First-principles data

- Lu2Pd2PBiO2 (P4mm, #99): DFT-r2SCAN density of states N(E) averaged over approximately EF ± 0.2 eV 0.592 states/eV per atom
- CsScSe2 (R3m): DFT-PBEsol (remark: doubtful) hole eff. mass (directional harmonic avg.) 0.424 m_0
- AgGaSe2O8 (C2/m), -3% biaxial strain in the (001) plane, other dimensions held: DFT-r2SCAN total (electronic + ionic) dielectric constant 8
- Sr2YBiO6 (C2/m, #12): MACE-MPA-0 (machine-learned potential) lowest optical phonon frequency at Γ (imaginary shown as negative) 46.70 cm^-1
- NaTbO2 (I4_1/amd, #141): LDA (VWN) maximum site-projected spin moment 5.886 μB
- AlB2P3 (P3m1, #156), -0.75% uniaxial deformation along [0001]: DFT (LDA) calculated band-gap energy 0.0 eV
- Ag2AuGaF6 (C2/m, #12): DFT-HSE06 CBM effective mass 0.88 m_0
- ZnRh2In (Fm-3m, #225): DFT-HSE06 (remark: without LO-TO splitting) highest-frequency Γ mode without LO–TO splitting 207 cm^-1